HSE06 hybrid DFT run on Cs2Hg2Br2ICl3 (space group Pm, No. 6) (remark: doubtful: it relaxed to a cell whose proportions differ from the given one's by over 8%) finished: energy of mixing from CsHgBrI2 and CsHgBrCl2 in the P21/m structure = 1.725 meV/atom